DFT results

amorphous SiO$_2$ surface bearing 4.1 OH groups per nm², reaction Ru(PhEt)(Et-chd) → Ru(PhEt)* + Et-chd (Ru(PhEt)(Et-chd) = (1-ethyl-1,4-cyclohexadiene)(ethylbenzene)ruthenium) at a full inhibitor layer of butylphosphonic acid (bound by BuPO3H2 + OH* → PC4H10O3* + H2O; 3.4 per nm²), less one molecule per cell,, slab cell with a surface area of 1.45 nm²; HSE06-D3(BJ)//r²SCAN+rVV10 (remark: not checked against measurements; one patch of a glass that a learned potential made; the separated products may be too high; the slab has a lower form); ΔE, separated reactants → separated products 2.23 eV
scission of surface-bound CH$_2$OH into surface-bound CH$_2$ and OH on the Al/Ir termination of IrAl(110); rev-vdW-DF2 (remark: not checked against measurements); reaction energy for separately adsorbed reactants and products -0.31 eV
elementary step cyclo[CCCH$_2$CH$_2$CCCH$_2$CH]* + O* -> cyclo[CCCH$_2$CHCCCHCH$_2$]* + OH* on the Rh(211) surface; RPBE//rev-vdW-DF2 (remark: not checked against measurements); reaction energy for separately adsorbed reactants and products -0.08 eV
Mo (110), bare, reaction MoO2Cl2 → MoO2Cl* + Cl* at a full inhibitor layer of CF3COOH (bound by CF3COOH → C2OF3* + O* + ½ H2; 3.9 per nm²), slab cell with a surface area of 1.54 nm²; optB88-vdW//r²SCAN+rVV10 (remark: not checked against measurements); reaction energy with the products still adsorbed, referenced to the separated reactants -0.56 eV
otherwise H-saturated 4H-SiC(0001), reaction SiH2Cl2(g) → SiHCl2* + H* (dissociative adsorption) at two neighbouring top atoms (bare Si and bare Si), lateral cell area of 0.98 nm²; r²SCAN+rVV10 (remark: not checked against measurements; its electronic state is in doubt); E$_{rxn}$ (product vs. separated reactants) -2.79 eV
amorphous HfO$_2$ surface bearing 6.7 OH groups per nm², reaction O-H* + HfCl4 → O-HfCl3* + HCl at a full inhibitor layer of butylamine (bound by BuNH2 + OH* → C4H10N* + H2O; 4.2 per nm²), less one molecule per cell,, slab cell with a surface area of 1.19 nm²; optB88-vdW//r²SCAN+rVV10 (remark: not checked against measurements; one patch of a glass that a learned potential made); reaction energy with the products still adsorbed, referenced to the separated reactants -0.99 eV
loss of one I atom from adsorbed SiF$_2$I to the Ni/Si-terminated NiSi(111) surface, leaving SiF$_2$* and I*; RPBE//rev-vdW-DF2 (remark: not checked against measurements); reaction energy for separately adsorbed reactants and products -0.61 eV
Cu (111), bare, reaction HfCp(NMe2)3 → C11H22HfN3* + H* (by C-H scission; HfCp(NMe2)3 = (cyclopentadienyl)tris(dimethylamido)hafnium) at a full inhibitor layer of hexafluoroacetylacetone (enol) (bound by Hhfac → C5HO2F6* + ½ H2; 2.7 per nm²), slab cell with a surface area of 1.48 nm²; r²SCAN+rVV10 (remark: not checked against measurements; a product has no bond to the surface, and might desorb; the inhibitors move aside, over an unknown barrier); reaction energy with the products still adsorbed, referenced to the separated reactants -0.34 eV
Si$_{0.5}$Ge$_{0.5}$(001) 2×1 surface with spectator H adatoms away from the reaction site, its in-plane lattice fixed to that of Si (−2.0% strain), reaction Ge2H6(g) → GeH3* + GeH3* (dissociative adsorption; GeH3 goes to the Si atom and GeH3 to the Ge atom) at the two atoms of one dimer (bare Si and bare Ge), lateral cell area of 2.36 nm²; r²SCAN+rVV10 (remark: not checked against measurements; one random arrangement of the alloy; other bonds change too; the product isn't quite the equation's); E$_{rxn}$ (product vs. separated reactants) -0.98 eV
splitting of CH$_2$C(O)CHC(CH$_2$)O* into co-products CH$_2$C(CH)O* and CH$_2$CO* on the (10$\bar{1}$5) face of ruthenium; rev-vdW-DF2 (remark: not checked against measurements); reaction energy for separately adsorbed reactants and products 0.33 eV
clean TiN(100) surface, reaction SiMe2(NMe2)2 → C6H17N2Si* + H* (by C-H scission, on the surface's metal atoms; SiMe2(NMe2)2 = bis(dimethylamino)dimethylsilane), slab cell with a surface area of 1.16 nm²; optB88-vdW//r²SCAN+rVV10 (remark: not checked against measurements); reaction energy with the products still adsorbed, referenced to the separated reactants -1.05 eV
splitting of CH$_2$NH* into co-products CH$_2$* and NH* on the (111) face of iridium; RPBE//rev-vdW-DF2 (remark: not checked against measurements); reaction energy for separately adsorbed reactants and products -0.04 eV
the reaction cyclo[CH(SiI2)CHCHCHCH]* → cyclo[CH(SiI)CHCHCHCH]* + I* on Si-terminated TaSi2(10-12); RPBE//rev-vdW-DF2 (remark: not checked against measurements; the surface itself rearranges); reaction energy for separately adsorbed reactants and products -0.40 eV
the reaction SiCl3I* → SiCl2I* + Cl* on Si-terminated Mo3Si(110); r²SCAN+rVV10//rev-vdW-DF2 (remark: not checked against measurements; an adsorbed state has a lower form, perhaps behind a barrier); reaction energy for separately adsorbed reactants and products -1.20 eV
Si(100)-(2×1), with one H on each dimer atom, reaction HfCp2Cl2 → Hf(C5H5)2Cl* + Cl* (opening one of the surface's Si-Si bonds; HfCp2Cl2 = dichlorobis(cyclopentadienyl)hafnium), 1.18 nm² cell; HSE06-D3(BJ)//r²SCAN+rVV10 (remark: not checked against measurements); reaction energy with the products still adsorbed, referenced to the separated reactants -0.16 eV
amorphous Ta$_2$O$_5$ surface bearing 4.7 OH groups per nm², reaction Hf(NO3)4 → Hf(NO3)3* + NO3* (with one of the surface's OH pulled off it and onto the Hf), slab cell with a surface area of 1.27 nm²; optB88-vdW//r²SCAN+rVV10 (remark: not checked against measurements; one patch of a glass that a learned potential made; the slab has a lower form); reaction energy with the products still adsorbed, referenced to the separated reactants -1.84 eV